Computed values

r2SCAN run on amorphous In-Ga-Zn oxide (In:Ga:Zn = 3:1:1), Zn atom (bonded to 4 O; 3.26 Å from the defect) at interstitial H (charge -1; as a hydroxyl; nearest metals Ga at 2.5 Å, In at 2.6 Å, In at 2.7 Å, Zn at 2.8 Å and In at 2.8 Å) (remark: not checked against measurements; a learned potential made the glass; it may ionize in a larger cell; metals trap two of the electrons, and in HSE06 such forms are almost never as stable as charge +1; without the cell's charged background, about 0.2 eV higher per unit of positive charge; with the core hole its sign may differ) finished: initial-state ΔBE(Zn 1s) vs. the Zn mean in the defect-free film = -0.01 eV, Zn 1s binding energy shift without final-state effects, relative to the same atom in the absence of the defect = 0.21 eV
r2SCAN run on amorphous mixed oxide of indium, gallium and zinc in the atomic proportions 2:1:2, Zn atom (bonded to 4 O; 3.45 Å from the defect) at interstitial H (charge -1; as H on metal; nearest metals Zn at 1.6 Å, In at 1.9 Å, Ga at 3.4 Å, Zn at 3.5 Å and Zn at 3.5 Å) (remark: not checked against measurements; a learned potential made the glass; usually not the lowest form at this charge; without the cell's charged background, about 0.2 eV higher per unit of positive charge; with the core hole its sign may differ) finished: initial-state ΔBE(Zn 1s) vs. the Zn mean in the defect-free film = 0.23 eV, Zn 1s binding energy shift without final-state effects, relative to the same atom in the absence of the defect = -0.11 eV
r2SCAN run on amorphous gallium-zinc oxide (1:5 Ga:Zn), Zn atom (bonded to 5 O; 3.52 Å from the defect) at interstitial H (charge +1; as a hydroxyl; nearest metals Zn at 2.4 Å, Zn at 2.5 Å, Zn at 2.6 Å, Zn at 2.8 Å and Zn at 2.8 Å) (remark: not checked against measurements; a learned potential made the glass; without the cell's charged background, about 0.2 eV higher per unit of positive charge; with the core hole its sign may differ) finished: initial-state ΔBE(Zn 1s) vs. the Zn mean in the defect-free film = 0.03 eV, Zn 1s binding energy shift without final-state effects, relative to the same atom in the absence of the defect = -0.04 eV
r2SCAN run on amorphous mixed oxide of indium, gallium and zinc in the atomic proportions 1:3:2, Zn atom (bonded to 5 O; to 4 O without the defect; 2.52 Å from the defect) at interstitial H (charge -1; as a hydroxyl; nearest metals Ga at 2.3 Å, Zn at 2.5 Å, Zn at 3.0 Å, In at 3.2 Å and Zn at 3.4 Å) (remark: not checked against measurements; a learned potential made the glass; metals trap two of the electrons, and in HSE06 such forms are almost never as stable as charge +1; without the cell's charged background, about 0.2 eV higher per unit of positive charge; with the core hole its sign may differ) finished: initial-state ΔBE(Zn 1s) vs. the Zn mean in the defect-free film = 0.49 eV, Zn 1s binding energy shift without final-state effects, relative to the same atom in the absence of the defect = 0.18 eV